Computed values

Compound, Space group, System, Functional, Remark, Result
wurtzite GaN, "P6_3mc, no. 186", "Mn atom occupying a Ga lattice site next to a Ga-site vacancy (Mn(Ga)–V(Ga)), charge -3, spin 2, about Cs symmetry, nucleus: Ga with 4 N at 1.93 to 1.96 Å, 3.27 Å from the atom with the most spin, mean of 2 alike", HSE06, may be spin-contaminated; the isotropic part lacks core polarization, isotropic hf interaction constant a of ⁶⁹Ga 9.76 MHz; Ga-69 dipolar hyperfine constant A_dip (A∥ = A_iso + 2A_dip) 0.68 MHz
alpha-Ge, -, "Al on a lattice site next to F at an interstitial site (Al(Ge)–F(i)), at the measured lattice, charge 0, C1 but nearly Cs symmetry, local vibrational mode: the 2nd highest of 4, an asymmetric Ge-Al-Ge stretch", r2SCAN, the cell may be too small, harmonic frequency ω 409 cm-1; harmonic frequency calculated in the 64-atom host supercell with one k-point 411 cm-1
amorphous ternary oxide containing indium and zinc in a mole ratio of 1 to 1, -, "O atom (bonded to 3 In and 1 Zn; 2.00 Å from the defect) at an O vacancy (charge +2; the missing O was bonded to 3 In and 1 Zn; nearest metals Zn at 1.8 Å, In at 2.5 Å, In at 2.7 Å, In at 2.7 Å and Zn at 3.0 Å)", LAK on r2SCAN geometries, such values missed their lab check; a learned potential made the glass; includes a lasting rearrangement of the glass, ¹⁷O QCC (C_Q) -2.87 MHz
cluster of 6 Sb atoms on a single layer of 1T-PtSe2, -, unreacted with the surface, r2SCAN+rVV10, this method missed its lab check; the flat form isn't level, relative energy of the upright or heaped isomer with respect to the flat-lying isomer -1.81 eV
metathesis reaction SiBr4 + SiCl4 → SiBr3Cl + SiBrCl3 in the gas phase, -, -, ωB97X-D3(BJ), -, Si–Br interatomic distance for the bond that reacts in the first reactant 2.18 Å; Mayer bond order in reactant 1 of the Si–Br bond involved in the reaction 1.26; Hirshfeld atomic charge on silicon in reactant 1 0.25 e; second reactant's reacting Si–Cl bond length 2.02 Å; Mayer bond order of the reacting Si-Cl bond in the second reactant 1.25; net atomic charge of Si in the second reactant from Hirshfeld analysis 0.34 e
Al(CH3)Cl* → AlCl* + CH3* on the Al/Cu-terminated θ-CuAl2(101) surface, -, -, harmonic transition-state theory on r2SCAN+rVV10//rev-vdW-DF2, the same calculation in rev-vdW-DF2 missed its lab check on barriers, "200 °C forward rate constant, log10(k/s⁻¹) 5.5; 300 °C forward rate constant, log10(k/s⁻¹) 6.6; 400 °C forward rate constant, log10(k/s⁻¹) 7.3; base-10 logarithm of the per-site reverse rate constant in s⁻¹ at 300 °C and unit coverages 6.4"
hydroxylated monoclinic HfO2(-111) slab carrying 2.3 bridging and 2.3 terminal OH groups per square nanometer, -, "band of the Hf-O stretch of OH bonded to Hf and Ru (one mode per cell) at the reacting site after the step O-H* + Ru(EtCp)(dmpd) → O-Ru(EtCp)* + Hdmpd (dmpd = 2,4-dimethylpentadienyl), 1.3 nm² cell", PBEsol, such values missed their lab check in r2SCAN+rVV10; the product may have lower forms, harmonic frequency ω 510 cm-1
interstitial P at the Σ3 (111)[1-10] symmetric tilt grain boundary in bcc W, -, "one P atom per 0.17 nm² of boundary, pulled along its normal at 0 K with the lateral lattice held, 30-site bicrystal 4.5 Å across at its narrowest with boundaries 14 Å apart, strain counted from the clean bicrystal's length, tension positive", RPBE, -, normal stress under 15% tensile strain 23.3 GPa
conversion of adsorbed MoF5 and adsorbed SiI3 into adsorbed MoF4 and adsorbed SiFI3 on Si-terminated Mo5Si3(110), -, -, harmonic transition-state theory on RPBE//rev-vdW-DF2, a lower minimum than the products' lies just after the saddle, base-10 logarithm of the per-site reverse rate constant in s⁻¹ at 300 °C and unit coverages 9.0
CH3CH2C adsorbed on the Si-terminated HfSi(210) surface (b < c < a), -, -, r2SCAN+rVV10//rev-vdW-DF2, the same calculation in rev-vdW-DF2 missed its lab check, formation energy referenced to gas-phase CH4 and H2 2.41 eV
"S-covered Ru(10-10) at a coverage of 4.4 S atoms/nm², starting from the clean surface", -, "reaction H2S(g) → S(surface) + H2(g), 0.92 nm² cell", RPBE//r2SCAN+rVV10, r2SCAN+rVV10 missed its lab check; r2SCAN+rVV10's magnetism here may be an artefact, mean ΔE_rxn from zero up to this coverage -2.22 eV
the reaction Al(CH3)3Cl* → Al(CH3)2Cl* + CH3* on Mo(321), -, -, r2SCAN+rVV10//rev-vdW-DF2, "the same calculation in rev-vdW-DF2 missed its lab check; no saddle, as the path falls straight to the products; further bonds break past the saddle; the top lies below the separated reactants or products", ΔE_max of the proposed path vs. adsorbed reactant -0.07 eV
hydrogen-terminated silicon (110) with one Si-H bond per top-layer atom, -, "etch step (*Si)(*SiH)2Si• + XeF2(g) → (*Si)(*SiH)2SiF + XeF(g) (the dangling bond taking F from XeF2), 1.25 nm² cell", RPBE//r2SCAN+rVV10, not checked against measurements, initial-state adsorption energy Ead (negative for binding) 0.13 eV
InAlP2 (P-4m2) with Ge on 12.5% of the Al sites (1.4×10²¹ cm⁻³), -, "ordered alloy, periodic array of neutral dopants, at the undoped r2SCAN lattice, no spin-orbit coupling", LAK on r2SCAN geometries, not checked against measurements; one dopant per cell can't show mixed charge states, host-band free-carrier density normalised to the dopant density 0.00
amorphous ternary oxide containing indium and gallium in a mole ratio of 3 to 1, -, "O atom (bonded to 2 In and 2 Ga; 3.66 Å from the defect) at interstitial H (charge +1; as a hydroxyl; nearest metals Ga at 2.5 Å, In at 2.6 Å, In at 2.9 Å, In at 3.0 Å and In at 3.1 Å)", HSE06 on r2SCAN geometries, such values missed their lab check; a learned potential made the glass, ¹⁷O QCC (C_Q) 2.16 MHz
β-Ga2O3, C2/m, "Be on Ga's site next to Mg on Ga's site, charge -1, spin 1/2, on the Ga site with 4 O at a mean 1.84 Å and the Ga site with 6 O at a mean 2.00 Å, about C1 symmetry, nucleus: Ga with 4 O at 1.83 to 1.86 Å, 3.36 Å from the atom with the most spin", DD-PBE0 on HSE06 geometries, the isotropic part lacks core polarization, isotropic hf interaction constant a of ⁶⁹Ga -9.60 MHz; Ga-69 dipolar hyperfine constant A_dip (A∥ = A_iso + 2A_dip) 0.46 MHz
"missing As atom near the Al2O3/GaAs(001) interface, As-terminated on the GaAs side", -, "9.4 Å into the GaAs from interface 1, the upper As-terminated (001) face of GaAs against Al2O3, at a site bonded to 4 Ga, Fermi level at the VBM of GaAs, against grey As", HSE06, one site in one model; not checked against measurements, defect formation energy E_f for q = +3 3.08 eV; defect formation energy E_f for q = +2 3.20 eV; defect formation energy E_f for q = +1 2.92 eV; defect formation energy E_f for q = 0 3.68 eV; defect formation energy E_f for q = -1 4.33 eV
Ta2AlC, "P6_3/mmc, no. 194", "F bound to the Ta vacancy, F next to 3 Al and 1 Ta, including the vacancy's formation, F taken from F2 gas, removed Ta referred to the pure element", RPBE on rescaled r2SCAN geometries, not checked against measurements, energy of solution ΔE_sol (ZPE not included) 0.43 eV; zero-point-corrected dissolution energy (zero-point term from r²SCAN) 0.44 eV
amorphous ternary oxide containing gallium and zinc in a mole ratio of 1 to 5, -, "O atom (bonded to 1 Ga and 3 Zn; 3.66 Å from the defect) at interstitial H (charge -1; as a hydroxyl; nearest metals Zn at 2.5 Å, Zn at 2.5 Å, Zn at 2.6 Å, Zn at 2.6 Å and Zn at 2.9 Å)", r2SCAN, "such values missed their lab check; a learned potential made the glass; it may ionize in a larger cell; metals trap two of the electrons, and in HSE06 such forms are almost never as stable as charge +1; includes a lasting rearrangement of the glass", ¹⁷O QCC (C_Q) -2.44 MHz; electric field gradient asymmetry parameter 0.56
a-SiO2 (1.4 free OH nm⁻²), -, "etch step (*O)2SiF2 + HF(g) + NH3(g) → (*O)SiF3 + *OH + NH3(g) (HF breaking the Si-O back bond, with NH3 as the proton's relay; once the site has reacted with 1 HF), at the Si that starts bonded to F at 1.58, F at 1.58, O at 1.59 and O at 1.60 Å, whose 1.60 Å bond breaks, 1.45 nm² cell", r2SCAN+rVV10, "one patch of a glass that a learned potential made; one site of one small amorphous model; the surface is metastable, as it has a lower form", ZPVE term in ΔEr (sep. reactants → sep. products) 0.08 eV
orthorhombic Sb2S3, -, "Y atom occupying a Sb lattice site (Y(Sb)), on the 4c site with 5 S neighbours at a mean 2.70 Å", DD-RSH-CAM, a lower state may be missing; a further charge may be stable, maximum stable charge state 2 e; lowest stable defect charge state -2 e
polar orthorhombic (Pca21) HfO2 with La on 6.25% of the cation sites and compensating vacancies on 1.56% of the O sites, -, "clamped to the polar phase's (111) plane at +3% biaxial strain, in its own lowest orientation, one quasi-random Hf30La2O63 cell", LDA, not checked against measurements, calculated energy gap (counting any defect levels) 3.56 eV
Ti-for-Al substitution at the Al3Sc(111)‖bilayer-graphene coincidence interface, -, "substituting on the most compressed Al site, one solute atom per 0.87 nm², matched at 3:16 surface cells, rotated by 30°, graphene strained by 1.8% and 1.8%", r2SCAN+rVV10, "not checked against measurements; an idealized interface, with no sites tried inside the graphene", "solute binding energy relative to a substitutional site in bulk Al3Sc, negative if bound 0.02 eV"
CHCNH* on Co/Si-terminated CoSi2(110), -, -, r2SCAN+rVV10//rev-vdW-DF2, the same calculation in rev-vdW-DF2 missed its lab check, "E_form (ref. CH4(g), NH3(g), H2(g)) 3.08 eV"
3C-SiC (F-43m) with Tl on 3.12% of the C sites (1.5×10²¹ cm⁻³), -, "periodic array of neutral dopants, at the undoped r2SCAN lattice, no spin-orbit coupling", r2SCAN, not checked against measurements, "calculated first moment of the majority-spin Tl p-derived in-gap band, measured from the VBM 1.57 eV; calculated majority-spin Tl p in-gap band minimum relative to the VBM 1.19 eV; calculated upper edge of the majority-spin thallium p level in the band gap above the valence-band maximum 1.87 eV; occupancy f of the majority-spin gap level with Tl p character 100 %; Tl weight of the majority-spin Tl p gap level 30 %"
Aurivillius-phase SrBi2Ta2O9, "Cmc2_1, no. 36", Cr atom occupying a Ta lattice site (Cr(Ta)), HSE06, a charge may not be stable; this method missed its lab check on levels, zero-phonon line for electron capture in charge state -1 2.23 eV; lattice relaxation energy for electron capture by the -1 charge state 1.32 eV; average phonon energy for electron capture in charge state -1 78 meV; Huang–Rhys factor (lower bound) for electron capture in the -1 charge state 17.0; classical barrier height Eb for radiationless electron capture at defect charge -1 0.16 eV; peak emission energy Eem for electron capture at charge -1 (if radiative) 0.91 eV
MoCl4 adsorbed on Mo/Si-terminated tetragonal MoSi2(110), -, -, r2SCAN+rVV10//rev-vdW-DF2, the same calculation in rev-vdW-DF2 missed its lab check on binding energies, free energy of adsorption with harmonic vibrational contributions at 200 °C and 10 Pa -3.60 eV; free energy of adsorption with harmonic vibrational contributions at 300 °C and 10 Pa -3.31 eV; free energy of adsorption with harmonic vibrational contributions at 400 °C and 10 Pa -3.02 eV
the gas-phase ion-pair formation e⁻ + BMe2Ph → BMePh⁺ + CH3⁻ + e⁻, -, -, r2SCAN-D4//ωB97X-D3(BJ), not checked against measurements, thermodynamic threshold (T = 0 K) 10.00 eV
ferroelectric LiTaO3, "R3c, no. 161", Be atom occupying a Ta lattice site (Be(Ta)), G0W0 from r2SCAN + r2SCAN relaxation energies, a charge may not be stable; the host's gap is unsure; the carriers probably lie mostly on the host's atoms; not converged with the cell's size; not checked against measurements, (2+/+) thermodynamic transition level above the valence band edge 1.45 eV; (+/0) thermodynamic transition level above the valence band edge 2.40 eV
wurtzite AlN co-doped with Zn (16.7% of cation sites) and Zr (16.7% of cation sites), -, "(0001) film at +2% biaxial strain, one quasi-random Al32Zn8Zr8N48 cell, uniform polarization reversal through the layered hexagonal structure", r2SCAN+rVV10, this method missed its lab check; real films switch at far lower fields, "intrinsic coercive field from the maximum slope of the switching path, forward 19.9 MV/cm; intrinsic coercive field from max. dE/dP along the path, backward switching 19.4 MV/cm"
wurtzite GaN co-doped with Zn (25% of cation sites) and Ge (25% of cation sites), -, "stress-free, one quasi-random Ga24Zn12Ge12N48 cell", r2SCAN+rVV10, -, "CN_eff(N) 3.8; d_mean(N), bond length 1.933 Å"
gaseous Y(SH)2, -, name: bis(sulfanyl)yttrium, binary-encounter-Bethe (BEB) theory on G0W0 levels//ωB97X-D3(BJ), not checked against measurements, total EI cross section (8 eV) 0.454 Å²; total EI cross section (10 eV) 1.11 Å²; total EI cross section (12 eV) 2.86 Å²; total EI cross section (15 eV) 5.45 Å²; total EI cross section (20 eV) 8.87 Å²; total EI cross section (30 eV) 12.6 Å²